Within LAK on r²SCAN geometries, an O atom (bonded to 1 In and 2 Ga; 3.45 Å from the defect) at interstitial H (charge -1; as a hydroxyl; nearest metals In at 2.5 Å, Zn at 2.5 Å, In at 2.8 Å, Ga at 2.9 Å and In at 3.0 Å) in low-density a-InGaZnO4 (ρ = 4.75 g/cm³) (remark: such values missed their lab check; a learned potential made the glass; metals trap two of the electrons, and in HSE06 such forms are almost never as stable as charge +1) is found to have a quadrupole coupling C_Q of ¹⁷O of 4.84 MHz.